crystal	symmetry	system	functional	remark	DOS within ~0.2 eV of E_F [states/eV per atom]
(110)-oriented CrNb3 surface	No. 225	6.7 Å thick film	hybrid DFT (HSE06)	doubtful	0.983
(101)-oriented Ga5AgMg4 surface	No. 123	8.9 Å thick film	BEEF-vdW	-	0.409
(010)-oriented Sn3CuNi3 surface	No. 8	6.1 Å thick film	DFT (r2SCAN)	-	0.598
(11-20)-oriented Cu4Ag3 surface	No. 166	5.5 Å thick film	DFT (r2SCAN)	doubtful: the k-mesh, or the interpolation on it, may be too coarse	0.320